First-principles data

According to DFT-HSE06, an O vacancy with added NH near the interface of amorphous HfO2 on amorphous In2O3 (2.4 Å into the amorphous In2O3 from interface 1) (remark: one site in one model; shallow levels aren't counted; the passivant doesn't stay bonded at the defect; the defect moves or rebonds away from this site; includes a wider rearrangement of the stack; a more oxidized form may be more stable) has a stable charge with the Fermi level at the VBM of amorphous In2O3 of 6 e.